| Crystal | Symmetry | System | Functional | Remark | Result |
|---|---|---|---|---|---|
| rhombohedral BaLa$_{2}$SnO$_{6}$ | R-3, no. 148 | - | WC | - | incompressibility 90 GPa |
| orthorhombic Ti$_{3}$Co$_{2}$NiSi$_{3}$ | Amm2, no. 38 | - | PBEsol | - | 589 nm reflectivity 55.75 %; RI at 589 nm 3.519; k (589 nm) 3.375; RI at 193 nm 1.949; k (193 nm) 2.077 |
| monoclinic lithium orthoantimonate | C2/m, no. 12 | - | r2SCAN | - | calculated VBM–CBM gap 3.4 eV |
| Ta2Mo9 | C2/m | - | LDA | - | average DOS within approximately ±0.4 eV of the Fermi level 0.536 states/eV per atom |
| hexagonal Zr$_{4}$PbC$_{2}$Se | P-6m2, no. 187 | - | PBEsol | - | atomic volume 17 Å^3/atom |
| monoclinic MnPdSeS$_{3}$ | Cm, no. 8 | - | rev-vdW-DF2 | - | mean Pd-site bond distance (CN = 6) 2.428 Å |
| LaCu3O4 | Pm-3n | at 12 GPa | PBEsol | - | calculated VBM–CBM gap 0.0 eV |
| Ti3CoS6 | R-3 | - | mBEEF | doubtful: it includes the strain energy of another functional's geometry | enthalpy of formation -1.2 eV per atom |
| tetragonal AgCdPS$_{4}$ | I-4, no. 82 | - | LDA | - | θ$_{D}$^el 216.0 K |
| tetragonal Cs$_{2}$I$_{3}$BrF$_{2}$ | I4mm, no. 107 | - | r2SCAN+D3(BJ) | doubtful: it includes the strain energy of another functional's geometry | enthalpy of formation -1.7 eV per atom |
| orthorhombic Ni$_{2}$CuIn$_{5}$ | Imm2, no. 44 | at 16 GPa | r2SCAN | - | calculated VBM–CBM gap 0.0 eV |
| orthorhombic Ca$_{2}$ZnAsSb | Cmc2$_{1}$, no. 36 | - | PET-OMAD-S (machine-learned potential) | - | wavenumber of the lowest-lying optical phonon at the Brillouin zone centre (negative if imaginary) 60.18 cm⁻¹ |
| triclinic CaLa$_{3}$Rh$_{2}$Si$_{2}$ | P1, no. 1 | - | r2SCAN | - | enthalpy of formation -0.8 eV per atom |
| tetragonal USbBi | P4/nmm, no. 129 | +3.6% biaxial strain in the (100) plane | r2SCAN+SOC | - | calculated VBM–CBM gap 0.0 eV |
| hexagonal WSSe | P-6m2, no. 187 | -0.5% biaxial strain in the (0001) plane | GLLB-SC | - | CBM effective mass 0.42 m_0 |
| rhombohedral ZnSn$_{4}$Se$_{5}$ | R-3m, no. 166 | - | r2SCAN | - | calculated VBM–CBM gap 0.0 eV |
| triclinic ordered MgYRh$_{2}$Sn$_{0.5}$Si$_{1.5}$ | P-1, no. 2 | P-1 order with 42% unlike pairs | r2SCAN | - | average DOS within approximately ±0.4 eV of the Fermi level 0.421 states/eV per atom; configurational energy (Cm ordering taken as zero) -5.572 meV atom⁻¹ |
| tetragonal AuGaTeSe | P4mm, no. 99 | - | PBEsol+D3 | - | average DOS within approximately ±0.2 eV of the Fermi level 0.364 states/eV per atom |
| trigonal TiNb$_{3}$SSe$_{7}$ | P3m1, no. 156 | - | optB88-vdW | - | atomic volume 22 Å^3/atom |
| rhombohedral Nb$_{2}$Fe$_{3}$Co | R-3m, no. 166 | - | r2SCAN | - | average DOS within approximately ±0.2 eV of the Fermi level 0.902 states/eV per atom; spin polarisation near the Fermi level 19.86 %; largest atomic spin magnetic moment 2.575 μ_B |
| InGa5AsSb5 | P3m1 | - | SevenNet-l3i5 (machine-learned potential) | - | atomic volume 30 Å^3/atom |
| tetragonal Rh$_{2}$CoBi | I4/mmm, no. 139 | - | r2SCAN | - | Poisson's ratio (Hill) 0.344; polycrystalline P-wave velocity 4.400 km/s; transverse sound velocity v$_{t}$ of the polycrystalline aggregate 2.146 km/s; θ$_{D}$^el 287.7 K |
| hexagonal Zr$_{3}$IrCoNiAl$_{3}$ | P-6, no. 174 | - | PBEsol | - | enthalpy of formation -0.7 eV per atom |
| hexagonal Pd$_{2}$BiTe | P-6m2, no. 187 | -1.2% uniaxial strain along [1-100] | HSE06 | - | calculated VBM–CBM gap 0.0 eV |